Calculated properties

When trigonal ordered Zr0.75Ti0.25As0.5P0.5 (P3m1) is calculated with r²SCAN, the interband ε_2 averaged over 800–2500 nm is 35. We ran r²SCAN on orthorhombic Sc2HfNi3 (Cmmm) and found that its interband ε_2 averaged over 800–2500 nm is 21. We ran r²SCAN on monoclinic Ca3Hf2TiAs6 (C2/m) and found that its interband ε_2 averaged over 800–2500 nm is 13. When monoclinic Pt8Ge2B (C2/m) is calculated with r²SCAN, the interband ε_2 averaged over 800–2500 nm is 51. When monoclinic Zr8C3O2 (C2/m) is calculated with r²SCAN, the interband ε_2 averaged over 800–2500 nm is 32. We ran r²SCAN on monoclinic La3Pd7As4 (C2/m) and found that its interband ε_2 averaged over 800–2500 nm is 25. When trigonal CaLaPd2P2 (P-3m1) is calculated with r²SCAN, the interband ε_2 averaged over 800–2500 nm is 13. We ran r²SCAN on tetragonal Hf2TiZn (P4/mmm) and found that its interband ε_2 averaged over 800–2500 nm is 34. We ran r²SCAN on rhombohedral ScHf3Zr3N8 (R-3m) and found that its interband ε_2 averaged over 800–2500 nm is 0.44. We ran r²SCAN on orthorhombic HfRuRhZn (Pmmm) and found that its interband ε_2 averaged over 800–2500 nm is 28. We ran r²SCAN on orthorhombic HfTaMo (Amm2) and found that its interband ε_2 averaged over 800–2500 nm is 50. When orthorhombic Ba2TaAs3 (Cmcm) is calculated with r2SCAN+rVV10, the interband ε_2 averaged over 800–2500 nm is 4.3. We ran r²SCAN on orthorhombic Nb2AuN (Cmcm) and found that its interband ε_2 averaged over 800–2500 nm is 41. When tetragonal Ti5Si2Sb (I4/mcm) is calculated with r²SCAN, the interband ε_2 averaged over 800–2500 nm is 31. When Pd3Au2Bi (Cmmm) is calculated with r²SCAN, the interband ε_2 averaged over 800–2500 nm is 41. We ran r2SCAN+rVV10 on monoclinic Ta2Te2Se (C2/m) and found that its interband ε_2 averaged over 800–2500 nm is 11.